crystal	space group	system	theory	remark	equilibrium activation energy of diffusion as an interstitial, from its most stable site (Ni-rich) [eV]	equilibrium activation energy of diffusion as an interstitial, from its most stable site (Si-rich) [eV]
nickel monosilicide	Pnma, No. 62	Mg solute, rich limits set by the pure elements or spontaneous vacancies, ignoring other compounds	optB86b-vdW on r2SCAN geometries	not checked against measurements	4.91	3.93